Calculated properties

r²SCAN+U run on AlMoO4 (space group Cmmm) finished: formation energy per atom = -2.55 eV per atom
r²SCAN+U run on olivine-type lithium cobalt phosphate finished: formation energy per atom = -2.28 eV per atom
DFT-r2SCAN run on LaThAl₂ (space group P2₁/m, monoclinic) finished: formation energy per atom = -0.37 eV per atom
DFT-r2SCAN run on PbHgO₂ (space group C2/c, monoclinic) finished: formation energy per atom = -0.83 eV per atom